Simulation summary

| formula | space group | system | functional | remark | result |
|---|---|---|---|---|---|
| Y3NiGa3Si2 | P-62m | (10-10) surface, 11.8 Å film | hybrid DFT (HSE06) | doubtful: it includes the strain energy of another functional's geometry | surface energy 1.09 J m-2 |
| orthorhombic Sr5CaZn6 | Cmmm, no. 65 | (100) face, 8.0 Å thick film | DFT-PBEsol | - | calculated band-gap energy 0.00 eV |
| tetragonal FeCo4Ga3 | P4/mmm, no. 123 | osmium on the iron site (Os_{Fe}), 1 out of 4 | DFT (r2SCAN) | doubtful | total magnetic moment per cell 24.57 μ_B |
| orthorhombic Pd2AgAuZn | Cmcm, no. 63 | - | PET-OMAD-S (machine-learned potential) | - | ΔHf -0.31 eV/atom |
| rhombohedral Nb2AuC | R3m, no. 160 | (11-20) face, 9.4 Å thick film | BLYP | - | density of electronic states g(E) within roughly 0.2 eV on either side of the Fermi level 0.630 states/eV per atom |
| tetragonal LaRuIrP2 | P4/nmm, no. 129 | (100) face, 4.2 Å thick film | r²SCAN+SOC | doubtful: it includes the strain energy of another functional's geometry | surface energy 1.45 J m-2 |
| orthorhombic TaMoS4 | Pmma, no. 51 | two-dimensional crystal, 1-layer-thick film | r²SCAN+D3(BJ) | - | ΔHf -1.07 eV/atom |
| CaCu2Si | R-3m | (11-20) surface, 6.1 Å film | hybrid DFT (HSE06) | - | density of electronic states g(E) within roughly 0.2 eV on either side of the Fermi level 0.353 states/eV per atom |
| B2 TiRu | - | (110) face, 10.8 Å thick film | BLYP | - | density of electronic states g(E) within roughly 0.2 eV on either side of the Fermi level 0.716 states/eV per atom |
| cubic Pd3Bi2S2 | I2_13, no. 199 | neutral palladium self-interstitial (Pd_{i}), 28 atoms per supercell | vdW-DF2 | - | density of electronic states g(E) within roughly 0.4 eV on either side of the Fermi level 0.292 states/eV per atom |
| tetragonal Hg2STe | P-4m2, no. 115 | phosphorus on the tellurium site (P_{Te}), 1 out of 8 | DFT (r2SCAN) | - | lattice constant a 4.408 Å; length of lattice vector c 6.167 Å; ⟨d⟩ from the doped site to its 4 NNs 2.459 Å; change in cell volume per atom -2.386 % |
| KTe | P63/mmc | (11-20) surface, 8.3 Å film | HSE12 | - | calculated band-gap energy 1.81 eV |